First-principles data

At the r2SCAN meta-GGA level, interstitial H in amorphous InGaZnO4 (cooled at 270 K/ps) (Fermi level at the conduction band minimum, against ½H2) (remark: a learned potential made the glass; the activation energy is too high, to judge by measurements) shows a sample-to-sample σ of the lowest-site formation energy plus long-range migration barrier, q = +1 of 0.12 eV.
According to HSE06 (relaxed in HSE06), O-site vacancy in amorphous quaternary In–Ga–Zn–O, In:Ga:Zn = 1:1:4 (electron chemical potential at the CBM, ½O2 as the reservoir) (remark: a learned potential made the glass; not checked against measurements) has a sample-to-sample σ of the lowest-site formation energy plus long-range migration barrier, q = +2 of 0.16 eV.